| Compound | Case | Functional | Remark | Result |
|---|---|---|---|---|
| O-deficient site (V_O) with added F close to the a-La<sub>2</sub>O<sub>3</sub>/a-SiO<sub>2</sub> interface | 6.1 Å into the a-La<sub>2</sub>O<sub>3</sub> from interface 1 | TASK | one site in one model; a metastable level in HSE06; includes a wider rearrangement of the stack; involves a charge at which the stack's own anions bond to each other; the same calculation in HSE06 missed its lab check | Fermi level above the amorphous La<sub>2</sub>O<sub>3</sub> VBM at which charge states +3 and +2 have equal formation energy 1.06 eV |
| vacant O site near the boundary between non-crystalline La<sub>2</sub>O<sub>3</sub> and non-crystalline HfO<sub>2</sub> | 3.2 Å from interface 2 in a-HfO<sub>2</sub>, coordinated by 3 Hf | TASK | one site in one model; not converged with the cell's size; a lower structure may be missing; the same calculation in HSE06 missed its lab check | Fermi level above the amorphous La<sub>2</sub>O<sub>3</sub> VBM at which charge states +2 and 0 have equal formation energy 3.14 eV |